DFT results

[AM05] LiNbO3-type MgTiO3 (space group R3c), -1% biaxial strain in the (0001) plane: m_e* = 1.81 m₀
[GGA-PBEsol] RbVN2 (space group No. 227), at the lattice parameters of CsVN2: m_e* = 0.20 m₀
[GGA-PBEsol] CsGeTaS5 (space group No. 2), at 3 GPa (remark: doubtful): m_e* = 0.26 m₀
[r2SCAN+rVV10] SnGeS3 (space group No. 14): m_e* = 1.04 m₀
[SOGGA] Ga2Se2Te (space group No. 109), (001) in-plane biaxial strain of -1.5%: m_e* = 0.31 m₀
[GGA-PBEsol] Sr3Ge2O7 (space group No. 139): m_e* = 0.35 m₀
[HLE17] ScNbO4 (space group I41/amd): m_e* = 1.12 m₀
[r2SCAN meta-GGA] CsNaGeF6 (space group No. 149): m_e* = 0.63 m₀
[HSE06 hybrid DFT] Ba2AgSbO6 (space group No. 87), [001] axis strained uniaxially by +1.2%: m_e* = 4.58 m₀
[TASK] C7H6N2 (space group No. 4): m_e* = 3.41 m₀
[r2SCAN-L] Li2CaPbCl6 (space group No. 146), [0001] axis strained uniaxially by +3%: m_e* = 1.25 m₀
[r2SCAN meta-GGA] TiAsO4F (space group No. 12) (remark: doubtful): m_e* = 5.10 m₀